Computed values

Within PET-MAD-S 1.6 (machine-learned potential), La6SbAs2Br6 (P-31m) (remark: doubtful: it includes the strain energy of another functional's geometry) is found to have an energy of mixing from La2SbBr2 and La2AsBr2 in the P-3m1 structure of 4.753 meV/atom.